Q: What does r2SCAN+U shifted to the HSE06 gap give for V$_{3}$O$_{4}$F$_{2}$ (P$\bar{1}$)?
A: The calculated onset energy in excess of the band gap E$_{g}$ is 0.05 eV, the direct-transition absorption onset at α = 10 × 10⁴ cm⁻¹ is 1.88 eV, the direct absorption coefficient at 589 nm is 24 per μm and the ideal PCE at 0.5 μm absorber thickness (direct transitions only) is 26.4 %.

Q: What does r²SCAN give for Zr3NbSb (C2/m)?
A: The zirconium 4d occupation number per atom is 3.1, the normalized first moment of the occupied Zr 4d projected density of states about E$_{F}$ is -1.66 eV, the niobium 4d occupation number per atom is 4.3, the normalized first moment of the occupied Nb 4d projected density of states about E$_{F}$ is -1.44 eV, the antimony 5s occupation number per atom is 1.5 and the normalized first moment of the occupied Sb 5s projected density of states about E$_{F}$ is -10.35 eV.

Q: What does r²SCAN give for GaPd$_{4}$Sr$_{2}$Ge$_{3}$ (P$\bar{4}$m2)?
A: The plasma frequency is 4.80 eV, the r.m.s. Fermi speed is 5.89 ×10⁵ m/s, the interconnect figure of merit ρλ is 13.0 ×10⁻¹⁶ Ω m², the smallest principal plasma frequency is 3.57 eV, the maximum plasma frequency is 5.31 eV and the ρλ product along the best axis is 10.3 ×10⁻¹⁶ Ω m².

Task: estimate the r²SCAN result for RhNiZr$_{2}$ (Amm2).
Answer: 11 component of the elastic stiffness tensor in Voigt notation 205 GPa, 12 component of the elastic stiffness tensor in Voigt notation 138 GPa, 13 component of the elastic stiffness tensor in Voigt notation 152 GPa, 22 component of the elastic stiffness tensor in Voigt notation 184 GPa, 23 component of the elastic stiffness tensor in Voigt notation 126 GPa and 33 component of the elastic stiffness tensor in Voigt notation 208 GPa

Q: What does r²SCAN give for RbGdN$_{4}$H$_{8}$ (C2/c)?
A: The CBM effective mass is 0.49 mₑ.

Q: What does r2SCAN+rVV10 give for RuOF2 (Immm)?
A: The net magnetization is 0.00 μB/atom.

Task: estimate the r²SCAN result for Ba2GeSi (Amm2).
Answer: bare conduction-electron plasma energy E$_{p}$ 1.69 eV, minimum unscreened plasma energy over polarizations 0.98 eV, lowest plasmon excitation energy 10.40 eV, solar energy absorption of an opaque layer 60 %, luminous transmittance of a 10 nm thick film 35 % and hyperbolic spectral bandwidth Δ(ħω) 0.00 eV

Q: What does r2SCAN+rVV10 give for NH$_{4}$AuI$_{3}$ (P$\bar{1}$)?
A: The avg. Bader vol. (N) is 15.7 Å³, the avg. Bader vol. (H) is 3.4 Å³, the avg. Bader vol. (Au) is 24.9 Å³ and the avg. Bader vol. (I) is 45.3 Å³.

Q: What does r2SCAN+rVV10 give for Ge$_{2}$SiF$_{8}$ (C2/m)?
A: The electron effective mass m$_{e}$* at 6° to [10$\bar{1}$] is 0.87 mₑ, the electron mass parallel to the b-axis is 1.2 mₑ and the electron effective mass m$_{e}$* at 19° to [101] is 1.5 mₑ.

Q: What does r²SCAN give for Ba$_{3}$SeO$_{6}$ (R$\bar{3}$)?
A: The minimum Se–O interatomic distance is 1.82 Å and the minimum Ba–O interatomic distance is 2.52 Å.

Q: What does r²SCAN give for Cu$_{3}$Sc (Pmmn)?
A: The enthalpy of formation is -0.19 eV atom⁻¹.

Q: What does r²SCAN give for InCuPtPd (I$\bar{4}$m2)?
A: The enthalpy of formation is -0.45 eV atom⁻¹.

Q: What does r2SCAN+U give for SrCmVO4 (Aem2)?
A: The mean atomic volume is 13.2 Å^3/atom.

Q: What does r2SCAN+rVV10 give for Bi$_{2}$PtBa (Cmcm)?
A: The CIE 1976 lightness is 73, the colour parameter a* is 1, the CIE 1976 b* coordinate is 2 and the metric chroma C*$_{ab}$ is 2.

Q: What does r2SCAN+rVV10 give for Bi$_{2}$InZr$_{2}$ (P4/mbm)?
A: The absorptive part of the interband relative permittivity at 3 eV is 20 and the absorptive part of the interband relative permittivity at 5 eV is 10.

Task: estimate the r²SCAN result for TiIr2Cu (P4/mmm).
Answer: absorptive part of the interband relative permittivity at 0.5 eV 41, absorptive part of the interband relative permittivity at 0.75 eV 32, absorptive part of the interband relative permittivity at 1 eV 27, absorptive part of the interband relative permittivity at 1.25 eV 36, absorptive part of the interband relative permittivity at 1.5 eV 43 and absorptive part of the interband relative permittivity at 2 eV 44

Q: What does r2SCAN+rVV10 give for AgCs$_{2}$AsI$_{6}$ (Fm$\bar{3}$m)?
A: The highest ν$_{NQR}$(I) is 301 MHz.

Q: What does r2SCAN+rVV10 give for Al$_{2}$EuBr$_{8}$ (P2/c)?
A: The μ_Eu is 6.93 μ_B.

Task: estimate the r²SCAN result for ThKF$_{5}$ (C2/c).
Answer: electric field gradient (EFG) V$_{zz}$ at potassium nuclei -1.08 ×10²¹ V/m², potassium electric field gradient (EFG) asymmetry parameter 0.06, magnitude of the K quadrupole coupling constant 1.57 MHz, highest ν$_{NQR}$(K) 0.787 MHz, electric field gradient (EFG) V$_{zz}$ at thorium nuclei -25.4 ×10²¹ V/m² and thorium electric field gradient (EFG) asymmetry parameter 0.87

Task: estimate the r²SCAN result for SnHfRh$_{2}$ (I4/mmm).
Answer: resistivity–mean free path product along the worst axis 42.0 ×10⁻¹⁶ Ω m²

Q: What does r²SCAN give for Y4Cu3Zn (Pmmm)?
A: The reflectance dip wavelength is 410 nm and the R at the reflectance dip is 33 %.

Task: estimate the r²SCAN result for Hf6CuP2 (P-62m).
Answer: density of states at the Fermi level with spin-orbit coupling 0.66 per eV per atom and E$_{coh}$ with spin-orbit coupling 5.93 eV atom⁻¹

Q: What does r2SCAN+rVV10 give for CsKCdCl4 (P21/m)?
A: The E(VB) − E(VB−1) is 0.00 eV.

Q: What does r2SCAN+U+rVV10 give for NiPb$_{2}$Cl$_{6}$ (P2$_{1}$/c)?
A: The magnitude of the Ni spin magnetic moment with spin-orbit coupling is 1.67 μ_B.